According to PBEsol, Li12 Mn4 O11 S1 [Amm2] (+3% (010) biaxial strain, out-of-plane dimension fixed) (remark: not the ground state) has a largest local magnetic moment (spin contribution) of 2.926 Bohr magnetons, a total energy per atom referenced to zero strain of 9.517 meV/atom and a mean biaxial stress (tension positive) of 4.573 GPa. According to HSEsol, a sheet of NiO (on the lattice of SnO) has a largest local magnetic moment (spin contribution) of 0.000 Bohr magnetons. At the r2SCAN level, Co1 F5 Ga1 [Cmcm] shows a largest local magnetic moment (spin contribution) of 2.780 Bohr magnetons. At the r2SCAN level, KMgNiO6I [P312] (+3.6% biaxial strain in the (0001) plane, other dimensions held) shows a largest local magnetic moment (spin contribution) of 1.663 Bohr magnetons, a total energy per atom referenced to zero strain of 29.13 meV/atom and a mean biaxial stress (tension positive) of 8.324 GPa. At the r2SCAN level, Na11Ag3Mn2O9 [P3] shows a largest local magnetic moment (spin contribution) of 4.360 Bohr magnetons. At the PBE level, Mn2OS [P21/m] (-0.8% biaxial strain in the (100) plane) shows a largest local magnetic moment (spin contribution) of 4.095 Bohr magnetons. According to PBE+U, Cr1 Hg1 O3 [P4/mbm] has a largest local magnetic moment (spin contribution) of 2.650 Bohr magnetons. According to HSE06, Ca1 La1 O6 Ru2 [Fm-3m] has a largest local magnetic moment (spin contribution) of 0.889 Bohr magnetons.